DFT results

[r2SCAN meta-GGA] molybdenum trioxide-II (space group P21/m), P dopant on a Mo site, 1 of 8 replaced (remark: doubtful: it includes the strain energy of another functional's geometry): substitution energy E_sub = 2.98 eV
[DFT (PBEsol)] CuPdSr3, (010)-oriented film, thickness ≈ 8 Å, indices referred to the ordered cell, Ca substituted for the outermost Sr: workfunction = 2.96 eV
[r²SCAN+SOC] ZnAuLa2Si2 (11-20) (space group P-6m2), film thickness 4.3 Å: average DOS within approximately ±0.2 eV of the Fermi level = 0.846 states/eV per atom
[DFT (PBEsol)] Bi2RhTi4 (space group C2/c), neutral antisite Bi on the Rh sublattice, supercell size: 28 atoms: average DOS within approximately ±0.4 eV of the Fermi level = 1.117 states/eV per atom
[DFT (PBEsol)] Pt4Co (space group R-3m): polycrystalline transverse sound velocity = 2.143 km s⁻¹, Debye temperature derived from elastic moduli = 295.6 K
[HSE12s] Co2Sc7S2 (010) (space group Imm2), film thickness 20.3 Å: workfunction = 3.66 eV
[r2SCAN meta-GGA] strontium disulfide (SrS2) (space group C2/c), (010) surface plane, film thickness 9.0 Å: ionization potential (IP) = 4.64 eV
[HSE06 hybrid DFT] Nb3KRb2O9 (space group P3m1): formation energy from the elements = -2.53 eV/atom
[DFT (PBEsol)] BeMgSe2 (space group Cm), neutral Mg vacancy (site 2 of 2), supercell size: 48 atoms: cell spin magnetic moment = 0.001 Bohr magnetons, maximum atom-resolved spin moment = 0.144 Bohr magnetons
[PET-OMat-S (machine-learned potential)] SnFe8 (001) (space group I4/mmm), film thickness 7.1 Å: γ_surf = 2.03 J m⁻²
[optB88-vdW] NbTi2Ge6, (001)-oriented film, ~14 Å slab cut parallel to {0001} of the hexagonal parent structure, with Zr occupying the outermost Ti sites: average DOS within approximately ±0.2 eV of the Fermi level = 0.531 states/eV per atom
[r2SCAN meta-GGA] MnNa2Br2Cl2 (space group Pmm2): Voigt–Reuss–Hill shear modulus = 11.66 GPa, polycrystalline Young's modulus (Hill) = 28.94 GPa, maximum atom-resolved spin moment = 4.597 Bohr magnetons, Poisson's ratio (Voigt–Reuss–Hill average) = 0.241, vL (polycrystal) = 3.387 km s⁻¹, polycrystalline transverse sound velocity = 1.978 km s⁻¹
[r2SCAN meta-GGA] SnInZn8Cu10 (space group I4/mmm): average DOS within approximately ±0.4 eV of the Fermi level = 0.212 states/eV per atom
[HSEsol+SOC] W3HfC4 (010) (space group C2/m), film thickness 7.8 Å: calculated band gap = 0.00 eV
[HSE06 hybrid DFT] Cd2MgS3 (100) (space group Cmc21), film thickness 18.4 Å: γ_surf = 0.39 J m⁻²
[DFT (PBEsol)] RhLaBN (001) (space group P4/nmm), film thickness 14.9 Å: γ_surf = 1.04 J m⁻²